Simulation summary

DFT-HSE06 run on Y4Se3S3 (Pmc21) finished: E_form = -2.22 eV/atom
revTPSS run on ordered LaSe0.75S0.25 (#221) finished: volume per atom = 27.3 Å³/atom
PET-MAD-S 1.6+D3(BJ) (machine-learned potential) run on NaAlP2Se3S3 (P1) finished: volume per atom = 22.3 Å³/atom
DFT-HSE06 run on B3NP2 (Imm2), -3% uniaxial strain along [010] finished: calculated bandgap energy = 1.70 eV
rev-vdW-DF2 run on Li2HgSiSe4 (I-42m) finished: conduction-band effective mass = 0.16 m_0
DFT-r2SCAN run on CsPdBr3 (#12), +3% biaxial strain parallel to (100) (remark: without LO-TO splitting) finished: highest phonon wavenumber at q = 0 (without LO–TO splitting) = 257 cm⁻¹
DFT (LDA) run on KNaZn2As2 (#164) finished: calculated minimum direct energy gap = 0.519 eV
DFT-r2SCAN run on RhCuTe4 (#10) finished: volume per atom = 25.8 Å³/atom
OFR2 run on TiCuPt (#194) (remark: doubtful: it includes the strain energy of another functional's geometry) finished: E_form = -0.58 eV/atom
r²SCAN+SOC run on ZnIn4N4S (R3m), -1% biaxial strain in the (0001) plane finished: calculated bandgap energy = 0.00 eV
DFT-HSE06 run on Ba2GaO3Br (#129), with the lattice vectors of Ba2InO3Br finished: calculated bandgap energy = 2.87 eV
PET-OMAD-S (machine-learned potential) run on CuZnIn (#216) finished: VRH shear modulus G = 18.83 GPa, Young's modulus (Voigt–Reuss–Hill average) = 52.36 GPa, elastic tensor component C11 = 104.6 GPa, elastic tensor component C12 = 66.69 GPa, elastic tensor component C44 = 18.75 GPa, Poisson's ratio ν_H in the Hill approximation = 0.390